First-principles data

With PBEsol, we obtain for monoclinic zirconium(IV) oxide (space group P21/c) (-4.5% [001] uniaxial strain, lateral dimensions fixed) an energy relative to the unstrained cell of 16.21 meV/atom and a uniaxial stress, positive in tension of -9.350 GPa.
With PET-OMat-S (machine-learned potential), we obtain for Mn3Ni5 (space group Cmmm) (uniaxial strain ε = +1% along [010]) an energy relative to the unstrained cell of 0.394 meV/atom and a uniaxial stress, positive in tension of 1.123 GPa.
With PET-MAD-S 1.6 (machine-learned potential), we obtain for CsRb2Ag3As2 (space group R-3m) ((0001) biaxial strain, ε_∥ = -4.5%, ε_⊥ = 0) an energy relative to the unstrained cell of 22.46 meV/atom and a mean in-plane stress, positive in tension of -2.941 GPa.
Calculations on Ba2BiTaO6 (space group C2/m) ((010) biaxial strain, ε_∥ = +3%, ε_⊥ = 0) with r²SCAN (remark: doubtful: two programs disagree under PBEsol) yield an energy relative to the unstrained cell of 24.99 meV/atom.
With PET-OMAD-S (machine-learned potential), we obtain for wurtzite-stannite CZGeSe (-1.6% biaxial strain parallel to (100)) an energy relative to the unstrained cell of 3.952 meV/atom and a mean in-plane stress, positive in tension of -1.826 GPa.
With SevenNet-0 (machine-learned potential), we obtain for La2Y3LuO9 (space group P3m1) (uniaxial strain ε = -2.4% along [0001]) an energy relative to the unstrained cell of 2.746 meV/atom and a uniaxial stress, positive in tension of -2.463 GPa.
Calculations on Ti5Al (space group Cmmm) (+1.6% biaxial strain in the (001) plane, other dimensions held) with PET-MAD-S 1.6 (machine-learned potential) yield an energy relative to the unstrained cell of 5.832 meV/atom and a mean in-plane stress, positive in tension of 3.337 GPa.
Calculations on MnCo4Al5 (space group P4/mmm) (uniaxial strain ε = +0.75% along [100]) with PET-OMat-S (machine-learned potential) yield an energy relative to the unstrained cell of 0.364 meV/atom and a uniaxial stress, positive in tension of 1.266 GPa.
With MEAM (force field), we obtain for A15 V3Pd (space group Pm-3n) (+2.4% shear strain between [110] and [001]) an energy relative to the unstrained cell of 1.654 meV/atom and a shear stress of 1.540 GPa.
With PBEsol, we obtain for Rb2SbSeCl5 (space group I4mm) ([110]–[001] shear strain: +3.38%) an energy relative to the unstrained cell of 0.811 meV/atom and a shear stress of 0.262 GPa.
Calculations on LuScSi (space group I4/mmm) (-3% biaxial strain in the (001) plane) with r²SCAN (remark: doubtful) yield an energy relative to the unstrained cell of 22.97 meV/atom.
With r²SCAN, we obtain for Pd2In3 (space group P-3m1) (-3% biaxial strain in the (10-10) plane, other dimensions held) (remark: doubtful) an energy relative to the unstrained cell of 31.46 meV/atom.
Calculations on KPH (space group P1) (uniaxial strain ε = +1.5% along [100]) with PET-OMat-S (machine-learned potential) (remark: doubtful: this method may have relaxed the cell to another structure than the given one) yield an energy relative to the unstrained cell of 0.364 meV/atom and a uniaxial stress, positive in tension of 0.258 GPa.
With GFN1-xTB (tight binding), we obtain for Ga6NP5 (space group P3m1) ((0001) biaxial strain, ε_∥ = +1%, ε_⊥ = 0) an energy relative to the unstrained cell of 2.231 meV/atom and a mean in-plane stress, positive in tension of 1.661 GPa.
Calculations on In3Al2P2N2As (space group Pm) (uniaxial strain ε = +3% along [001]) with SG4 yield an energy relative to the unstrained cell of 6.390 meV/atom and a uniaxial stress, positive in tension of 3.632 GPa.
Calculations on CdTl4P4Se (space group R3m) (uniaxial strain ε = +2.4% along [1-100]) with BEEF-vdW yield an energy relative to the unstrained cell of 2.772 meV/atom and a uniaxial stress, positive in tension of 1.311 GPa.
Calculations on LiAgCrO4 (space group I-4) (+2.4% uniaxial strain along [001]) with LDA yield an energy relative to the unstrained cell of 0.492 meV/atom and a uniaxial stress, positive in tension of 0.509 GPa.
With r²SCAN, we obtain for Ni2In3 (space group P-3m1) (uniaxial strain ε = -2.4% along [0001]) (remark: doubtful) an energy relative to the unstrained cell of 6.209 meV/atom.
Calculations on La4Pt2Pd2As3P (space group C2) (+2% biaxial strain parallel to (001)) with PBEsol (remark: doubtful) yield an energy relative to the unstrained cell of 12.96 meV/atom.
With r²SCAN, we obtain for a freestanding sheet of BiSb3SeTe5 (+1% in-plane uniaxial strain perpendicular to the shortest lattice vector) an energy relative to the unstrained cell of 0.525 meV/atom and a uniaxial stress, positive in tension of 0.538 N/m.
Calculations on ScCr2AlO6 (space group R3) (uniaxial strain ε = +1.6% along [0001]) with rigid-ion Morse (force field) yield an energy relative to the unstrained cell of 2.229 meV/atom and a uniaxial stress, positive in tension of 4.526 GPa.
Calculations on Pt4SiGe3 (space group Pm) (-2% biaxial strain parallel to (100)) with MACE-MPA-0 (machine-learned potential) yield an energy relative to the unstrained cell of 7.145 meV/atom and a mean in-plane stress, positive in tension of -3.513 GPa.
Calculations on Cu4In4Se7S (space group Imm2) (-3.6% [010] uniaxial strain, lateral dimensions fixed) with SG4 yield an energy relative to the unstrained cell of 10.49 meV/atom and a uniaxial stress, positive in tension of -3.903 GPa.
With r²SCAN, we obtain for dinickel germanide (space group P4/nmm) (-2% biaxial strain parallel to (001)) an energy relative to the unstrained cell of 8.816 meV/atom and a mean in-plane stress, positive in tension of -6.007 GPa.
Calculations on HfRh4In2Si (space group P4/mmm) (-2% biaxial strain parallel to (001)) with HSE06 (remark: doubtful) yield an energy relative to the unstrained cell of 11.61 meV/atom.
With PET-MAD-S 1.6 (machine-learned potential), we obtain for B31 rhodium monogermanide ([010]–[001] shear strain: +0.75%) an energy relative to the unstrained cell of 0.148 meV/atom and a shear stress of 0.452 GPa.
With PBEsol, we obtain for cadmium diarsenide (space group I4122) (-1.6% biaxial strain parallel to (100)) an energy relative to the unstrained cell of 2.097 meV/atom and a mean in-plane stress, positive in tension of -0.820 GPa.
With EAM (force field), we obtain for WAu3 (space group Pmmn) (uniaxial strain ε = -0.75% along [010]) an energy relative to the unstrained cell of 0.285 meV/atom and a uniaxial stress, positive in tension of -0.711 GPa.
Calculations on FeIr6Cu (space group P4/mmm) (uniaxial strain ε = -3.6% along [110]) with PET-OMat-S (machine-learned potential) yield an energy relative to the unstrained cell of 24.64 meV/atom and a uniaxial stress, positive in tension of -17.12 GPa.
Calculations on Sr3Ga2As4 (space group C2/c) (+1.6% biaxial strain parallel to (100)) with PET-OMAD-S+D3(BJ) (machine-learned potential) yield an energy relative to the unstrained cell of 3.951 meV/atom and a mean in-plane stress, positive in tension of 1.509 GPa.
With PBEsol, we obtain for ZnSnAsP (space group I212121) (+3.6% uniaxial strain along [100], other dimensions held) an energy relative to the unstrained cell of 8.708 meV/atom and a uniaxial stress, positive in tension of 3.375 GPa.
Calculations on CuBi (space group Pmma) (-1% biaxial strain parallel to (001)) with rev-vdW-DF2 yield an energy relative to the unstrained cell of 2.284 meV/atom and a mean in-plane stress, positive in tension of -1.562 GPa.